Simulation summary

Within r2SCAN, intermetallic Ni$_{3}$Zn$_{2}$Al$_{8}$ (Cmmm) is found to have a states at the Fermi level of 0.29 per eV per atom.
intermetallic Cu$_{2}$TiSn (P4/mmm) was studied in r2SCAN, where its net magnetic moment equals 0.00 μB per atom.
Within r²SCAN+rVV10, C12H9BrN2 (P-1) is found to have an electrons per atom (filled shells, Br 4p) of 5.7 and a band centre from the valence band top (filled shells, Br 4p) of -0.28 eV.
Within r2SCAN, intermetallic Hf$_{2}$TaCo (P4/mmm) is found to have a states at the Fermi level per eV per atom of its element (Hf 5d) of 0.76, a states at the Fermi level per eV per atom of its element (Ta 5d) of 0.73 and a states at the Fermi level per eV per atom of its element (Co 3d) of 0.25.